We ran DFT (r2SCAN) on a neutral Sr monovacancy in Sr2OsH6 in Fm-3m (relative to the pure elements, supercell of 72 atoms) and found that its formation energy E_f is 6.07 eV.
When the (110) surface plane of Fe5GaAl4 in P4/mmm (8.1 Å slab) is calculated with hybrid DFT (HSE06) (remark: doubtful), the workfunction is 4.72 eV.
When neutral Ir on the Al site (site 1 of 3) in La2IrAu3Al4 in P-4m2 (calculated in a cell of 30 atoms) is calculated with DFT (r2SCAN), the mean radial displacement of the defect's first coordination shell (positive outward) is 0.120 angstrom and the largest atomic shift in the host crystal is 0.140 angstrom.
When Br substituting for Se in NbSn4S8Se2 in P-3m1 (1 in 6) is calculated with HSE06+D3(BJ), the DOS near EF (about ±0.4 eV) is 0.190 states/eV per atom.
We ran SCAN on Ag substituting for Pd (site 3 of 3) in Pd8SbP2 in C2/m (12.5% Ag) and found that its DOS near EF (about ±0.4 eV) is 0.361 states/eV per atom.
We ran DFT (PBEsol) on CaCu11Si in P-1 and found that its DOS near EF (about ±0.4 eV) is 0.326 states/eV per atom.
We ran WC on the (001) surface plane of Ni5SnAs2 in Immm (16.7 Å slab) (remark: doubtful: it includes the strain energy of another functional's geometry) and found that its E_surf is 1.42 J/m².
We ran r²SCAN+rVV10 on a neutral Y monovacancy in K2YSbTe4 in P2/m (calculated in a cell of 32 atoms) (remark: doubtful: the moment doesn't fit the electron count, so bands are partly filled on this k-mesh) and found that its total spin moment per cell is 2.85 Bohr magnetons and its largest atomic spin magnetic moment is 0.184 Bohr magnetons.
When Al substituting for Ge in BaAu2GeTe4 in I222 (1 in 4) is calculated with PET-OMAD-S (machine-learned potential), the substitution energy E_sub is -0.87 eV.
When In substituting for Zn in Zn3N2 in Ia-3 (1 in 24) is calculated with hybrid DFT (HSE06) (remark: doubtful), the substitution energy E_sub is 1.70 eV.
When the (11-20) surface plane of KNaTeBr6 in P312 (3.7 Å slab) is calculated with DFT (r2SCAN), the workfunction is 6.40 eV.
We ran DFT (PBEsol) on neutral Hf on the vanadium site in HfTiV8Si6 in C2 (calculated in a cell of 32 atoms) and found that its DOS near EF (about ±0.4 eV) is 0.776 states/eV per atom.